Calculated properties

compound; theory; remark; log10 rate constant (cm3 molecule-1 s-1, 100 °C, high-P limit); log10 rate constant (cm3 molecule-1 s-1, 200 °C, high-P limit); log10 rate constant (cm3 molecule-1 s-1, 300 °C, high-P limit); log10 rate constant (cm3 molecule-1 s-1, 400 °C, high-P limit)
gas-phase ligand transfer Sn(N(CH3)2)4 + Al(CH3)3 -> Sn(N(CH3)2)3(CH3) + Al(N(CH3)2)(CH3)2; transition-state theory with Eckart tunneling on r2SCAN-D4//ωB97X-D3(BJ); "not checked against measurements; overstated, as the saddle lies below the reactants"; -9.7; -10.6; -11.4; -12.0